| crystal | space group | functional | result |
|---|---|---|---|
| AcMo3(BO3)4 | R32 | r²SCAN+U shifted to the HSE06 gap | direct absorption onset at α = 1 μm⁻¹ 4.10 eV; calculated offset of the absorption onset above the band gap 0.08 eV; direct absorption onset at α = 10 μm⁻¹ 4.50 eV; absorption coefficient at 589 nm from direct transitions 0.00 per μm; ideal solar cell efficiency η (thickness L = 0.5 μm, direct absorption) 0.0 % |
| CaRu2Si2 | I4/mmm | r2SCAN | absorption cross section per particle volume (C_abs/V) for a small sphere immersed in water, 400 to 700 nm 19 μm²/μm³; absorption cross section per particle volume (C_abs/V) for a small sphere immersed in water, 700 to 1350 nm 5.8 μm²/μm³ |
| Ag2AlTi2S6 | C2/m | r2SCAN | magnetization M 0.0 μ_B/atom |
| TiPt2Zn3 | C2/m | r2SCAN | nearest-neighbour bond length d(Pt–Zn) 2.62 Å; minimum Zn–Zn interatomic distance 2.66 Å; nearest-neighbour bond length d(Ti–Pt) 2.69 Å |
| CsRb3K4Br8 | R-3m | r²SCAN+rVV10 | electron effective mass m_n* (density of states) 0.38 m0; 300 K effective density of conduction-band states N_C 5.9e+18 cm^-3; energy difference between the first and second conduction bands 0.92 eV; effective hole mass 3.6 m0; hole DOS mass m_dh 5.6 m0; effective density of states at the valence band edge at 300 K 3.4e+20 cm^-3 |
| Sc2Se3 | Fddd | r2SCAN | electron effective mass 0.48 m0 |
| Sc2CrGa3 | P63/mmc | r2SCAN | plasma energy ħω_p 2.16 eV; rms electron group velocity at E_F 3.69 ×10⁵ m/s; ρ_0λ product 40.5 ×10⁻¹⁶ Ω m²; minimum plasma frequency 1.95 eV; largest intraband plasma frequency 2.25 eV; product of resistivity and electron mean free path along the most favourable axis 36.5 ×10⁻¹⁶ Ω m² |
| Ru2AlSb | Fm-3m | r2SCAN | mean net atomic charge of Ru from Bader analysis -1.19 e; mean net atomic charge of Al from Bader analysis 1.92 e; mean net atomic charge of Sb from Bader analysis 0.46 e |
| Ti2Au6In | C2/m | r2SCAN | Ti 3d electron count per atom (filled states) 2.9; occupied Ti 3d band centre relative to E_F -2.21 eV; Au 5d electron count per atom (filled states) 9.6; occupied Au 5d band centre relative to E_F -5.23 eV; In 5s electron count per atom (filled states) 1.3; occupied In 5s band centre relative to E_F -6.81 eV |
| Fe3Ga2 | R-3m | r2SCAN | mean Fe Bader volume 12.2 Å3; mean Ga Bader volume 15.9 Å3 |
| YF3 | P63/m | r²SCAN with spin–orbit coupling | valence-band spin splitting 0.00 meV; spin-splitting parameter α of the valence band 0.00 eV Å; spin splitting Δ_CB 0.00 meV; conduction-band spin-splitting coefficient α 0.00 eV Å |
| BaAuGa2 | R-3m | r2SCAN | electric field gradient (EFG) V_zz at barium nuclei -3.01 ×10²¹ V/m²; barium electric field gradient (EFG) asymmetry parameter 0.00; magnitude of the Ba quadrupole coupling constant 17.2 MHz; highest nuclear quadrupole resonance frequency of barium 8.59 MHz; electric field gradient (EFG) V_zz at gallium nuclei 1.99 ×10²¹ V/m²; gallium electric field gradient (EFG) asymmetry parameter 0.00 |